{"compound": "gas-phase ion-pair formation e⁻ + ZnEtF → ZnF⁻ + C2H5⁺ + e⁻", "method": "r²SCAN-D4//ωB97X-D3(BJ)", "remark": "not checked against measurements", "thermodynamic threshold (T = 0 K) [eV]": 9.21}
{"compound": "amorphous In-Zn-O with In:Zn = 1:3", "system": "Zn atom (bonded to 4 O; 2.49 Å from the defect) at interstitial H (charge +1; as a hydroxyl; nearest metals Zn at 2.5 Å, Zn at 2.5 Å, Zn at 2.5 Å, Zn at 2.6 Å and Zn at 2.7 Å)", "method": "HSE06 on r²SCAN geometries", "remark": "such values missed their lab check; a learned potential made the glass", "⁶⁷Zn C_Q [MHz]": -24.1}
{"compound": "underdense amorphous InGaZnO4 of density 5.24 g/cm³", "system": "O atom (neighbours Ga at 1.89 Å (which has 4 O), Zn at 1.94 Å (4 O), In at 2.17 Å (5 O), Zn at 2.21 Å (4 O)), non-defective cell, melt-quench realization 1, spectrum broadened by 1 eV, photon energies calibrated using the experimental ZnO peak", "method": "LAK with a full core hole on r²SCAN geometries", "remark": "such values missed their lab check; a learned potential made the glass", "oxygen K-edge XAS onset (0.25 Mb cross-section threshold) [eV]": 532.36, "centre of gravity of the oxygen K-edge X-ray absorption spectrum over 528–548 eV [eV]": 538.09, "position of the only O K-edge absorption peak [eV]": 536.0}
{"compound": "the reaction BH3* + Cl* → BH2* + HCl* on Mo(110) precovered with 8.9 Cl per nm²", "system": "1.12 nm² cell", "method": "harmonic transition-state theory on rev-vdW-DF2", "remark": "this method missed its lab check on clean surfaces' barriers; the layer rearranges into a higher form than its reference, and a lower one may exist", "log10(k_f/s⁻¹) at 200 °C, per site at unit coverages": 2.3, "log10(k_f/s⁻¹) at 300 °C, per site at unit coverages": 4.3, "log10(k_f/s⁻¹) at 400 °C, per site at unit coverages": 5.7, "log10 of the reverse rate constant in s⁻¹ at 300 °C, per site at unit coverages": 5.3}
{"compound": "C2H6 adsorbed on hydroxylated α-Al2O3(0001), with 15.3 bridging OH per nm²", "system": "coverage 0.73 per nm², intact", "method": "rev-vdW-DF2//r²SCAN+rVV10", "remark": "not checked against measurements", "adsorbate binding energy E_b (more negative = stronger binding) [eV]": -0.24}
{"compound": "amorphous Si3N4 with 4.3 NH2 and 4.3 NH per nm²", "system": "reaction N-H* + Ru(EtCp)(NC4H4) → N-Ru(NC4H4)* + EtCpH (Ru(EtCp)(NC4H4) = (ethylcyclopentadienyl)(pyrrolyl)ruthenium), 1.16 nm² cell", "method": "optB88-vdW//r²SCAN+rVV10", "remark": "not checked against measurements; a structure isn't fully relaxed; its edge-sharing tetrahedra may be unusually reactive; one patch of a glass that a learned potential made; the slab has a lower form", "ΔE, separated reactants → separated products [eV]": 2.61, "desorption energy of the gaseous by-product [eV]": 2.09}
{"compound": "gaseous CH3CHFCH3", "system": "name: 2-fluoropropane", "method": "binary-encounter-Bethe (BEB) theory on Hartree-Fock orbitals with an ωB97M-V threshold", "remark": "not checked against measurements; its ionization threshold is unsure", "electron-impact ionisation rate coefficient for Maxwellian electrons at kT = 2 eV [m³/s]": 6.1e-17, "electron-impact ionisation rate coefficient for Maxwellian electrons at kT = 3 eV [m³/s]": 7.5e-16, "electron-impact ionisation rate coefficient for Maxwellian electrons at kT = 5 eV [m³/s]": 6.8e-15, "electron-impact ionisation rate coefficient for Maxwellian electrons at kT = 10 eV [m³/s]": 4.6e-14}
{"compound": "CH3NCH2/Ti5Si3(0001) with mixed Si/Ti termination", "method": "r²SCAN+rVV10//rev-vdW-DF2", "remark": "the same calculation in rev-vdW-DF2 missed its lab check; run without spin, with rev-vdW-DF2's change with spin added; the program warned about an electronic state", "adsorption energy ΔE_ads (exothermic negative) [eV]": -3.06, "E_form (ref. CH4(g), NH3(g), H2(g)) [eV]": 0.43}
{"compound": "beta-gallium oxide", "system": "N_O-Ga_i complex, net charge 0, at the O lattice position having 3 Ga atoms 1.84 to 1.94 Å away", "method": "r²SCAN", "remark": "such values missed their lab check", "O 1s initial-state CLS (binding-energy scale, perfect-crystal reference) of one atom at a distance of 2.2 Å from the defect centre [eV]": -0.46, "initial-state chemical shift of the O 1s binding energy with respect to the defect-free host, averaged over 2 atoms located 2.3 Å from the center of the defect [eV]": -0.30, "initial-state chemical shift of the O 1s binding energy with respect to the defect-free host, averaged over 2 atoms located 3.1 Å from the center of the defect [eV]": -0.11, "O 1s initial-state CLS (binding-energy scale, perfect-crystal reference) of one atom at a distance of 3.5 Å from the defect centre [eV]": 0.00, "initial-state chemical shift of the O 1s binding energy with respect to the defect-free host, averaged over 2 atoms located 3.8 Å from the center of the defect [eV]": -0.05, "initial-state chemical shift of the O 1s binding energy with respect to the defect-free host, averaged over 2 atoms located 4.1 Å from the center of the defect [eV]": 0.17}
{"compound": "t-phase HfO2 (P42/nmc) with 6.25% La (cation-site basis) and 1.56% compensating O vacancies (O-site basis)", "system": "polar-phase (001) in-plane lattice, ε_∥ = -2%, this phase in its lowest-energy epitaxial orientation, single quasirandom Hf30La2O63 supercell", "method": "GGA-PBEsol", "remark": "not checked against measurements; the tetragonal cell is distorted, and is tetragonal only on average", "⟨ε_∞⟩": 5.11}
{"compound": "gas-phase ion-pair formation e⁻ + SiH2(SiMe3) → SiH2⁻ + SiMe3⁺ + e⁻", "method": "PBE0-D3(BJ)//ωB97X-D3(BJ)", "remark": "not checked against measurements", "thermodynamic threshold (T = 0 K) [eV]": 7.71}
{"compound": "Zn_Mo at the (112)[1-10] symmetric tilt grain boundary in C11b MoSi2", "system": "area per solute atom of 0.82 nm²", "method": "r²SCAN", "remark": "not checked against measurements", "energy change on moving the solute from a substitutional site in bulk MoSi2 to the most stable segregation site [eV]": -1.08}
{"compound": "SiO2/4H-SiC(1-100)", "system": "mean line of the regular Si atoms inside the amorphous SiO2 in a stack", "method": "PBEsol ΔSCF on HSE06 geometries", "remark": "one small model of the interface; includes this model's interface dipole", "XPS binding energy of Si 2p with respect to the valence band edge of 4H-SiC, calibrated to a single experimental line [eV]": 102.30}
{"compound": "bixbyite indium oxide", "system": "Zr_In-v_In complex, in the lowest-energy configuration along its migration path", "method": "GGA-PBEsol", "remark": "a rival form or path lies close; not checked against measurements", "algebraically smallest eigenvalue of P_ij, the elastic dipole tensor, in the -2 charge state with E_F at the valence-band edge (positive if the crystal expands) [eV]": 1.7, "P_2 (principal elastic dipole components ordered P_1 ≤ P_2 ≤ P_3, positive = expansive), q = -2, E_F = E_VBM [eV]": 2.8, "maximum eigenvalue of the elastic dipole tensor P_ij for q = -2 and E_F = E_VBM (positive = expansive) [eV]": 6.9}
{"compound": "bcc cesium", "system": "geometry optimized at the r²SCAN level", "method": "r²SCAN + Boltzmann transport with a constant relaxation time", "remark": "this method missed its lab check on Hall coefficients for a constant mean free path", "low-field ordinary Hall constant at 295 K (positive if hole-like) [×10⁻¹⁰ m³/C]": -7.41}
{"compound": "bilayer of α-In2Se3-type In2S3 (fourfold side down) on α-In2Se3-type In2S3 (fourfold side up) in AcBbA BaAcB stacking", "system": "anion positions in capital letters, lowest atomic plane first", "method": "rev-vdW-DF2", "remark": "not checked against measurements; a layer's own planes slip at some shifts, so it may keep its form only by symmetry", "VB edge position relative to E_vac on the upper side [eV]": -7.187, "CBM energy referenced to the top-surface vacuum level [eV]": -6.279}
{"compound": "Er-doped m-ZrO2 (P21/c), 6.25 cat% Er, with 1.56% compensating O vacancies", "system": "polar-phase (001) in-plane lattice, ε_∥ = -2%, this phase in its lowest-energy epitaxial orientation, single quasirandom Zr30Er2O63 supercell", "method": "GGA-PBEsol", "remark": "not checked against measurements", "minimum pseudocubic lattice parameter [Å]": 4.963, "length of the middle pseudocubic axis [Å]": 5.159, "longest cell edge in the pseudocubic setting [Å]": 5.399}
{"compound": "the reaction Ir(C2H4)2* → Ir(C2H4)* + C2H4* on Al/Ir-terminated IrAl(110)", "method": "harmonic transition-state theory on rev-vdW-DF2", "remark": "this method missed its lab check on barriers", "log₁₀ of the forward rate constant k_f (s⁻¹) at 200 °C": 5.9, "log₁₀ of the forward rate constant k_f (s⁻¹) at 300 °C": 7.2, "log₁₀ of the forward rate constant k_f (s⁻¹) at 400 °C": 8.1, "log10 of the reverse rate constant in s⁻¹ at 300 °C, per site at unit coverages": 5.5}
{"compound": "ZnO (zinc oxide)", "space_group": "P63mc", "system": "Sb_O at the inversion domain boundary with the IDB* structure on the (10-10) plane, q = -1", "method": "r²SCAN", "Bader charge on Sb at the site closest to the fault plane [e]": -0.68, "d_min(Sb–X) at the site nearest the fault plane, X = any neighboring atom [Å]": 2.425, "Bader charge on Sb in the bulk-like region far from the fault [e]": -0.65, "Sb nearest-neighbour distance far from the fault plane [Å]": 2.432}
{"compound": "diamond cubic Si", "space_group": "Fd-3m", "system": "Sc on Si's site, net spin 0 μB at charge +1 and 1 μB at charge 0, in a metastable form at charge +1", "method": "DD-r²SCAN", "remark": "one charge would lose its carrier to a band", "(+/0) defect level above the top of the valence band [eV]": -0.04, "(+/0) defect level below the bottom of the conduction band [eV]": 1.19}
{"compound": "substoichiometric polar Pca2_1 Hf0.25Zr0.75O2 with uncompensated oxygen vacancies occupying 1.56% of the O sublattice", "system": "stress-free cell, one SQS of composition Zr24Hf8O63, uniform +P to -P reversal, polar ↔ spacer layers", "method": "r²SCAN", "remark": "the same calculation in r2SCAN+rVV10 missed its lab check; real films switch at far lower fields", "ideal coercive field from the steepest point of the switching energy profile, forward [MV/cm]": 12.0, "ideal coercive field from the steepest point of the switching energy profile, backward [MV/cm]": 9.8}
{"compound": "amorphous In-Ga-O with In:Ga = 1:2", "system": "O atom (bonded to 3 Ga; 2.42 Å from the defect) at an O vacancy (charge +2; the missing O was bonded to 4 Ga; nearest metals Ga at 2.1 Å, Ga at 2.1 Å, Ga at 2.1 Å, Ga at 2.2 Å and Ga at 3.3 Å)", "method": "r²SCAN", "remark": "such values missed their lab check; a learned potential made the glass", "¹⁷O quadrupole coupling constant (C_Q) [MHz]": 6.58, "EFG tensor asymmetry": 0.02}
{"compound": "adsorbate-free W(110) surface", "system": "ordered monolayer of the thiol C6H6S (R-SH → RS* + ½ H2, R = phenyl), 4.04 molecules per square nanometre, with 2 in the computational cell", "method": "optB88-vdW on rev-vdW-DF2 geometries", "remark": "not checked against measurements", "energy change per molecule on reaction of the gas with the uncoated surface (negative if energy is released) [eV]": -2.71}
{"compound": "subsurface interstitial H under the Si-terminated IrSi(011) surface", "system": "axes b < a < c, 1.3 H atoms/nm², most stable site up to 2.15 Å deep", "method": "rev-vdW-DF2", "remark": "this method missed its lab check on pure metals", "E_abs = E(host + H) − E(host) − ½ E(H2, gas) [eV]": 0.62, "energy difference ΔE with respect to H at the surface adsorption site [eV]": 1.05}